DFT results

trigonal Hf$_{2}$ZrO$_{6}$ in P$\bar{3}$m1, no. 164 was studied in DFT (PBEsol), where its calculated direct band gap equals 3.642 eV.

YHg in Pm-3m was studied in DFT (PBEsol) (remark: without LO-TO splitting), where its top zone-centre optical mode equals 101 cm^-1.

Within PET-OMat-S (machine-learned potential), rhombohedral TiNbCSi in R3m, no. 160 is found to have a formation energy of -0.59 eV per atom.

Within PBE+D3(BJ), Ga4Te3S in P3m1 is found to have a cell volume per atom of 27.8 A^3/atom.

Within GW (G₀W₀@PBE), PbSi2C3 in P3m1 is found to have a calculated energy gap of 1.03 eV.

Within PET-OMat-S+D3(BJ) (machine-learned potential), trigonal ZrSiC$_{2}$ in P3m1, no. 156 is found to have a cell volume per atom of 13.2 A^3/atom.

rhombohedral Hf$_{2}$VWMn$_{4}$ in R$\bar{3}$m, no. 166 was studied in PET-OMat-S (machine-learned potential), where its cell volume per atom equals 14.1 A^3/atom.

trigonal Sn$_{3}$S$_{4}$Se$_{2}$ in P$\bar{3}$m1, no. 164 was studied in PBE+D3(BJ), where its cell volume per atom equals 23.5 A^3/atom.

CdHgZn2S4 in Cm (-2% biaxial strain in the (100) plane) was studied in Stillinger-Weber (force field), where its elastic strain energy equals 8.031 meV atom⁻¹ and its mean in-plane stress (negative in compression) equals -2.828 GPa.

Within DFT (PBEsol), Co2PtNiSi4 in Pm (-1.5% biaxial strain in the (001) plane) is found to have a unit-cell edge length a of 5.081 Å, a b lattice parameter of 3.283 Å, a cell parameter along the c axis of 5.847 Å, a mass per unit volume of 8.240 g cm⁻³, a ⟨d$_{NN}$⟩ of 2.272 Å and a minimum first-shell coordination distance d$_{min}$ of Pt of 2.364 Å.

Within DFT (PBE), BaSrHfTiO6 in F-43m is found to have a cell volume per atom of 13.6 A^3/atom.

orthorhombic MgZnSeTe in Pmm2, no. 25 was studied in DFT (LDA), where its lowest zone-center optical phonon frequency (negative if imaginary) equals 52.50 cm^-1.

Within DFT (PBE), trigonal GeZn$_{5}$O$_{6}$ in P3m1, no. 156 is found to have a mass per unit volume of 5.255 g cm⁻³, a ⟨d$_{NN}$⟩ of 2.014 Å, a unit-cell edge length a of 3.304 Å, a cell parameter along the c axis of 16.56 Å and a ⟨d⟩ from the Ge site to its 4 NNs of 2.224 Å.

trigonal MgCdSe$_{2}$ in P3m1, no. 156 (ordered P3m1 structure with 12% unlike-atom pairs) was studied in MS2 (remark: doubtful: it includes the strain energy of another functional's geometry), where its energy relative to the ordered P63mc structure equals -0.046 meV atom⁻¹.

Ta2WMo2 in C2/m (+1% biaxial strain in the (001) plane) was studied in PET-MAD-S 1.6 (machine-learned potential), where its cell volume per atom equals 16.8 A^3/atom.

Ba2ZrTiO6 in P4mm (+1% uniaxial strain along [100]) was studied in PET-MAD-S 1.6 (machine-learned potential), where its lowest zone-center optical phonon frequency (negative if imaginary) equals 91.59 cm^-1.

monoclinic Hf$_{3}$ZrO$_{8}$ in C2/m, no. 12 was studied in GW (G₀W₀@PBE), where its calculated direct band gap equals 5.524 eV.

Within TASK, tetragonal CdZnS$_{2}$ in P$\bar{4}$m2, no. 115 (lattice fixed to that of CdZnSe$_{2}$) is found to have a calculated energy gap of 2.64 eV.

Within hybrid DFT (HSE06), monoclinic HfSnS$_{4}$ in P2/m, no. 10 (under biaxial strain of +1.5% in the (100) plane) is found to have a calculated direct band gap of 1.058 eV.

Within PBE+D3(BJ), monoclinic Mg$_{2}$ZnCl$_{6}$ in C2/m, no. 12 (under biaxial strain of -2% in the (001) plane) (remark: without LO-TO splitting) is found to have a top zone-centre optical mode of 346 cm^-1.

Within DFT (PBEsol), trigonal CoFe in P3m1, no. 156 is found to have a near-Fermi-level density of states (DOS, window half-width ≈ 0.2 eV) of 1.362 states/eV per atom, a DOS spin polarization near E$_{F}$ of -4.21 % and a max. atomic spin moment m$_{s}$ of 2.221 μ_B. Measurements on CoFe (Pm-3m) find an ordered moment of 2.9 μB (for Fe, ordered alloy, neutron diffraction and magnetometer).

Within revPBE, In2SbP in P-4m2 (remark: doubtful) is found to have a Hill shear modulus of 20.53 GPa, a Young's modulus (Voigt–Reuss–Hill average) of 53.02 GPa, a single-crystal elastic constant C11 of 68.84 GPa, a single-crystal elastic constant C12 of 26.58 GPa, a single-crystal elastic constant C13 of 31.39 GPa and a single-crystal elastic constant C33 of 64.33 GPa.

Within hybrid DFT (HSE06), rhombohedral ZrGe$_{2}$N$_{4}$ in R3m, no. 160 (+1.5% [0001] uniaxial strain) is found to have a calculated energy gap of 1.97 eV.

orthorhombic lithium tetrafluoroborate in Cmcm, no. 63 was studied in DFT (PBEsol), where its lowest zone-center optical phonon frequency (negative if imaginary) equals 27.21 cm^-1, its ε$_{∞}$ (isotropic average) equals 1.826 and its direction-averaged n(0) equals 1.351.